First-principles data

At the RPBE ΔSCF on r2SCAN+rVV10 geometries level, a surface Mo atom (bonded to 10 Mo, and to O of the adsorbate; 0.1 Å above the adsorbate-free surface's top heavy atom) beside intact adsorbed RuCpEt(CO)2 on bare Mo(110) (coverage 0.89 per nm²) (remark: its lab check passed, but had no case like this) shows a Mo 3d5/2 core-level binding energy (CLBE, Fermi-level reference, aligned to one measured peak) of 227.86 eV and a Mo 3d5/2 BE shift from the substrate signal of -0.03 eV.